DFT results

BeHgZnS₃ (1 0 0) in Imm2, t_film = 7.4 Å / DFT (PBEsol) / E_surf: 0.41 J/m^2
V₂RhPt₃ (1 1 0) in Pmm2, t_film = 4.4 Å / DFT (PBEsol) / E_surf: 2.15 J/m^2
In₂AlNP₂ (0 1 0) in Imm2, t_film = 9.8 Å / HSEsol (remark: doubtful: it includes the strain energy of another functional's geometry) / E_surf: 0.90 J/m^2
silver indium sulfide (AgInS₂) in Pmn2₁, (1 0 0) surface plane, t_film = 10.3 Å / HSE06 hybrid DFT (remark: doubtful: it includes the strain energy of another functional's geometry) / E_surf: 0.26 J/m^2
BaSr₂Au₆ (101̄0) in P6/mmm, t_film = 21.4 Å / N12 (remark: doubtful: it includes the strain energy of another functional's geometry) / E_surf: 0.65 J/m^2
VMo₆ (101̄1) in R3̄m, t_film = 11.2 Å / SevenNet-0 (machine-learned potential) / E_surf: 3.00 J/m^2
Co3PdNi2 in P-6m2, (11-20) surface, 3.8 Å film / DFT (PBEsol) / E_surf: 2.53 J/m^2
Sc8Te in P-62m, (10-10) surface, 21.7 Å film / HSE06 hybrid DFT (remark: doubtful: it includes the strain energy of another functional's geometry) / E_surf: 1.41 J/m^2
Y₅InTe₄ (1 0 0) in I4/m, t_film = 9.6 Å / r2SCAN meta-GGA / E_surf: 0.80 J/m^2
Ga₄AlAs₅ (0 1 0) in Cm, t_film = 4.0 Å / r2SCAN+D3(BJ) (remark: doubtful: it includes the strain energy of another functional's geometry) / E_surf: 0.72 J/m^2
CmAs in Fm-3m, (001) surface, 8.7 Å film / DFT-LDA (remark: doubtful: it includes the strain energy of another functional's geometry) / E_surf: 0.90 J/m^2
NaBi₃O₄Br₂ (1 1 0) in Amm2, t_film = 3.9 Å / r2SCAN meta-GGA / E_surf: 0.47 J/m^2
Pb₂Sn₂S₃Te (1 0 0) in P1̄, t_film = 13.8 Å / r2SCAN+rVV10 (remark: doubtful: the cells may differ in a second way, such as a distortion that only some of them made, so their differences needn't come from the stated change) / E_surf: 0.41 J/m^2
barium hexafluorosilicate (BaSiF₆) in R3̄m, (112̄0) surface plane, t_film = 14.4 Å / r2SCAN meta-GGA / E_surf: 0.33 J/m^2
Hf₂Zn (1 0 0) in I4/mmm, t_film = 11.2 Å / r2SCAN meta-GGA / E_surf: 2.13 J/m^2
BaMg₂Au (0 0 1) in Cmcm, t_film = 16.8 Å / DFT-LDA (remark: doubtful: it includes the strain energy of another functional's geometry) / E_surf: 0.73 J/m^2